Calculated properties

compound  symmetry  case  theory  remark  result
barium difluoride  Fm3̄m  fluorite-type structure, in shear on (111) along [11-2], other stresses relaxed  RPBE  -  true shear stress (at 1.4% shear strain) 0.32 GPa; true shear stress (at 3.5% shear strain) 0.79 GPa; true shear stress (at 7% shear strain) 1.55 GPa; true shear stress (at 10.5% shear strain) 2.30 GPa; true shear stress (at 14% shear strain) 3.00 GPa; true shear stress (at 17.5% shear strain) 3.67 GPa
elemental ruthenium  P6₃/mmc  in shear on (0001) along [2-1-10], other stresses relaxed  DFT-r2SCAN  past the first instability in r2SCAN  true shear stress (at 21% shear strain) 16.8 GPa